Calculated properties

amorphous InGaZnO4 of low density (5.53 g/cm³), O atom (bonded to 2 Ga and 1 Zn at 1.83 to 1.99 Å), defect-free, quenched sample 6 by HSE06 on r²SCAN geometries (remark: such values missed their lab check; a learned potential made the glass) -> electric quadrupole coupling constant C_Q of the O-17 nucleus 4.88 MHz
amorphous 1:1:2 indium-gallium-zinc oxide, O atom (bonded to 1 In, 1 Ga and 2 Zn; to 1 In, 1 Ga and 1 Zn without the defect; 3.54 Å from the defect) at an O vacancy holding one H (charge -1; as H on metal; the missing O was bonded to 2 In and 2 Zn; nearest metals Zn at 1.6 Å, In at 1.9 Å, Zn at 2.3 Å, In at 2.8 Å and Zn at 3.5 Å) by LAK on r²SCAN geometries (remark: such values missed their lab check; a learned potential made the glass; metals trap two of the electrons, and in HSE06 such forms are almost never as stable as charge +1) -> electric quadrupole coupling constant C_Q of the O-17 nucleus -1.02 MHz
amorphous 1:3:2 indium-gallium-zinc oxide, O atom (bonded to 3 Ga and 1 Zn; 3.27 Å from the defect) at interstitial H (charge -1; as a hydroxyl; nearest metals Zn at 2.3 Å, Ga at 2.4 Å, Ga at 2.4 Å, In at 2.8 Å and In at 3.2 Å) by HSE06 on r²SCAN geometries (remark: such values missed their lab check; a learned potential made the glass; metals trap two of the electrons, and in HSE06 such forms are almost never as stable as charge +1; includes a lasting rearrangement of the glass) -> electric quadrupole coupling constant C_Q of the O-17 nucleus -2.78 MHz
amorphous 3:1:2 indium-gallium-zinc oxide, O atom (bonded to 3 In; 3.27 Å from the defect) at an O vacancy holding two H (charge 0; as two H on metals; the missing O was bonded to 4 In; nearest metals In at 1.9 Å, In at 2.2 Å, In at 2.4 Å, In at 2.4 Å and Ga at 3.4 Å) by r²SCAN (remark: such values missed their lab check; a learned potential made the glass) -> electric quadrupole coupling constant C_Q of the O-17 nucleus 5.89 MHz, EFG tensor asymmetry 0.39
non-crystalline In-Ga oxide of metal composition In:Ga = 1:1, O atom (bonded to 3 In and 1 Ga; 3.44 Å from the defect) at interstitial H (charge -1; as a hydroxyl; nearest metals In at 2.4 Å, In at 2.5 Å, Ga at 2.8 Å, In at 2.9 Å and In at 3.0 Å) by HSE06 on r²SCAN geometries (remark: such values missed their lab check; a learned potential made the glass; it may ionize in a larger cell; metals trap two of the electrons, and in HSE06 such forms are almost never as stable as charge +1; includes a lasting rearrangement of the glass) -> electric quadrupole coupling constant C_Q of the O-17 nucleus 2.33 MHz